monoclinic hafnium(IV) oxide (P2₁/c, monoclinic), complex of a S atom occupying an O lattice site and a La atom occupying a Hf lattice site, charge 0, spin 1/2, on the O site with 3 Hf at a mean 2.08 Å, about C1 symmetry, nucleus: O with 3 Hf at 2.06 to 2.24 Å and 1 S at 2.32 Å, 2.32 Å from the atom with the most spin; r²SCAN on HSE06 geometries (remark: this charge is never the stable one; in a test radical the isotropic part was over 25% off the all-electron value); ¹⁷O isotropic hyperfine coupling constant -70.0 MHz; ¹⁷O dipolar hyperfine coupling T (A∥ = a_iso + 2T) -48.2 MHz